Calculated properties

With r2SCAN with spin–orbit coupling, we obtain for AuYSrTe3 (space group P2_1/m, monoclinic) (remark: The undoped crystal's own electrons and holes change the coefficient by 10 μV/K or more up to 10¹⁸ per cm³ at 600 K and up to 10¹⁹ at 900 K, and the second set's often at heavier doping and lower temperature too. Those values hang on the gap, and on giving electrons and holes the same relaxation time. r2SCAN usually makes a gap too narrow. HSE06 gives these bands a gap of 0.79 eV) a undoped conductivity over relaxation time (best conducting, 300 K) of 0.00016 ×10¹⁸ per Ω m s, a undoped conductivity over relaxation time (best conducting, 600 K) of 0.051 ×10¹⁸ per Ω m s, a undoped conductivity over relaxation time (best conducting, 900 K) of 0.45 ×10¹⁸ per Ω m s, a undoped conductivity over relaxation time (second, 300 K) of 9.4e-05 ×10¹⁸ per Ω m s, a undoped conductivity over relaxation time (second, 600 K) of 0.032 ×10¹⁸ per Ω m s and a undoped conductivity over relaxation time (second, 900 K) of 0.29 ×10¹⁸ per Ω m s.
Calculations on BaY2F8 (BYF) (space group P4/mmm, tetragonal) (300 K) with r²SCAN yield a lattice thermal conductivity within one 100 nm grain (a) of 3.8 W/(m K), a lattice thermal conductivity within one 100 nm grain (b) of 3.8 W/(m K) and a lattice thermal conductivity within one 100 nm grain (c) of 2.4 W/(m K).
Calculations on LiNb3O8 (space group Cm) (at 300 K) with r²SCAN yield a frequency below which heat is carried in 100 nm grains (50%) of 74 cm-1 and a frequency below which heat is carried in 100 nm grains (90%) of 328 cm-1.
With HSE06 with spin–orbit coupling, we obtain for Y2ZnSe4 (space group Fd-3m) a undoped carriers of each sign (600 K) of 3.7e+15 per cm³ and a undoped carriers of each sign (900 K) of 1.4e+17 per cm³.
With r2SCAN+rVV10, we obtain for Pb2As3O6Cl (space group Pnma, orthorhombic) a mean phonon frequency (Pb) of 75 cm-1, a mean phonon frequency (As) of 230 cm-1, a mean phonon frequency (O) of 417 cm-1 and a mean phonon frequency (Cl) of 114 cm-1.
Calculations on Tl3VO4 (thallium(I) orthovanadate) (space group Imm2, orthorhombic) with r²SCAN (remark: signs depend on the cell's orientation) yield an electrons' part of the Pockels coefficient (r23) of -0.64 pm/V, an electrons' part of the Pockels coefficient (r42) of -0.70 pm/V, an electrons' part of the Pockels coefficient (r33) of -0.17 pm/V, an electrons' part of the Pockels coefficient (r13) of 0.35 pm/V and an electrons' part of the Pockels coefficient (r51) of 0.38 pm/V.
Calculations on Nb2BN (space group Cmcm, orthorhombic) with r²SCAN yield a rms displacement along one axis at 298 K (Nb) of 0.049 Å, a rms displacement along one axis at 298 K (B) of 0.062 Å and a rms displacement along one axis at 298 K (N) of 0.061 Å.
Calculations on holes in WGe2 (space group Pnma) with r2SCAN with spin–orbit coupling (remark: The undoped crystal's own electrons and holes change the coefficient by 10 μV/K or more up to 10²¹ per cm³ at 300 K, up to 10²¹ at 600 K and up to 10²¹ at 900 K, and the second set's often at heavier doping and lower temperature too. Those values hang on the overlap, and on giving electrons and holes the same relaxation time. HSE06 gives these bands no gap) yield a highest power factor over relaxation time (300 K) of 1.2 ×10¹⁰ W/(m K² s), a highest power factor over relaxation time (600 K) of 3.6 ×10¹⁰ W/(m K² s) and a highest power factor over relaxation time (900 K) of 4.9 ×10¹⁰ W/(m K² s).
Calculations on AlCo2Ta2Sb (space group I-42d, tetragonal) with r²SCAN yield a largest longitudinal e of 0.78 C/m², a largest longitudinal d of 4.0 pC/N, a largest shear d of 7.0 pC/N, a size of hydrostatic d of 0.0 pC/N, a largest longitudinal g of 15.1 mV m/N and a largest thickness coupling k2 of 0.7 %.
With r²SCAN, we obtain for ZrMnS3 (space group P2_1/m, monoclinic) (300 K) a lattice thermal conductivity within one 100 nm grain (a) of 1.7 W/(m K), a lattice thermal conductivity within one 100 nm grain (b) of 3.7 W/(m K) and a lattice thermal conductivity within one 100 nm grain (c) of 3.0 W/(m K).
With r²SCAN, we obtain for AlCoCuSe4 (space group P4_122, tetragonal) a mean phonon frequency (Cu) of 144 cm-1, a mean phonon frequency (Co) of 207 cm-1, a mean phonon frequency (Al) of 253 cm-1 and a mean phonon frequency (Se) of 162 cm-1.
With r2SCAN+U, we obtain for CrLi2F6 (space group P2_1/c, monoclinic) (300 K) a frequency below which heat is carried (50%) of 78 cm-1 and a frequency below which heat is carried (90%) of 219 cm-1.